DFT results

* MoGe in P213: PBE (remark: doubtful: it includes the strain energy of another functional's geometry) energy of formation -0.04 eV per atom
* ordered NaTa0.5Nb0.5O3 in No. 146: PBEsol energy of formation -2.67 eV per atom
* MgSnO3 in R32: PBEsol energy of formation -2.19 eV per atom
* Si4GeC3 in P3m1: PBE (remark: doubtful: it includes the strain energy of another functional's geometry) energy of formation 0.09 eV per atom
* CoMn2O3 in No. 71: PBEsol energy of formation -1.04 eV per atom
* ordered TiSi0.5Ge0.5N2O in No. 1: PBEsol energy of formation -1.52 eV per atom
* Al3As2Sb in No. 44: PBEsol energy of formation -0.31 eV per atom
* ordered Sn0.25Si0.75 in No. 122: LDA energy of formation 0.27 eV per atom
* ordered GaP0.25As0.75 in No. 8: PBEsol energy of formation -0.32 eV per atom
* LiSi2N3 in No. 36: optB88-vdW energy of formation -1.41 eV per atom
* HfSiO4 in P63mc: PBEsol energy of formation -2.98 eV per atom [experimental value: HfSiO4 (hafnon (zircon structure), I41/amd): formation enthalpy -2050.6 kJ/mol (298 K, drop solution calorimetry)]
* Ca2AgZn in Amm2: PBEsol energy of formation -0.26 eV per atom